Simulation summary

According to HSE06+SOC, valence-band holes in SrCuP (space group P6_3/mmc) has a Seebeck coefficient S at T = 600 K and doping concentration 1e+18 cm⁻³ of 212 μV K⁻¹, a Seebeck coefficient S at T = 600 K and doping concentration 1e+19 cm⁻³ of 282 μV K⁻¹ and a Seebeck coefficient S at T = 600 K and doping concentration 1e+20 cm⁻³ of 126 μV K⁻¹. At the r2SCAN+rVV10 level, B2 CsI shows a per-axis rms displacement of Cs atoms from equilibrium at 298 K of 0.169 Å and a per-axis rms displacement of I atoms from equilibrium at 298 K of 0.158 Å. At the r2SCAN+SOC level, valence-band holes in CuScTe2 (space group R3m) (remark: The undoped crystal's own electrons and holes change the coefficient by 10 μV/K or more up to 10¹⁹ per cm³ at 300 K, up to 10²⁰ at 600 K and up to 10²⁰ at 900 K, and the second set's often at heavier doping and lower temperature too. Those values, of which some even have their sign reversed, hang on the overlap, and on giving electrons and holes the same relaxation time. r2SCAN can close a real gap. HSE06 gives these bands a gap of 0.40 eV) shows a maximum PF/τ at 300 K of 3.2 ×10¹⁰ W/(m K² s), a maximum PF/τ at 600 K of 9.1 ×10¹⁰ W/(m K² s) and a maximum PF/τ at 900 K of 18 ×10¹⁰ W/(m K² s). At the r2SCAN+U level, Cs2TlMoF6 (space group Fm-3m) (remark: has imaginary modes) shows a most negative phonon frequency of -44 1/cm and an upper limit of the phonon spectrum of 523 1/cm. At the r2SCAN+rVV10 level, NH4NaPO3F·H2O (space group Pc) shows a Na phonon band center of 199 1/cm, a P phonon band center of 632 1/cm, an O phonon band center of 453 1/cm, a N phonon band center of 620 1/cm, a H phonon band center of 1728 1/cm and a F phonon band center of 329 1/cm. At the r2SCAN level, Fr2PdCl6 (space group Fm-3m) shows a fixed-lattice dE_CBM/dT at 300 K of -0.64 meV/K, a zero-point renormalization of the conduction band minimum at fixed lattice parameters of -111 meV and a conduction band edge shift at 300 K (fixed lattice) of -244 meV. According to r2SCAN, Cs(NH3)NH2 (space group Pnma) has a ν of the strongest IR band of 3157 1/cm, an absolute infrared intensity of the most intense band of 1368 km/mol, a total intensity of the IR-active modes of 3128 km/mol and a maximum polar LO phonon wavenumber of 3510 1/cm. At the r2SCAN level, CoMnCr4S8 (space group F-43m) (at 600 K) shows a frequency at which the normalised accumulated lattice thermal conductivity for 100 nm crystallites reaches 50% of 79 1/cm and a frequency at which the normalised accumulated lattice thermal conductivity for 100 nm crystallites reaches 90% of 181 1/cm.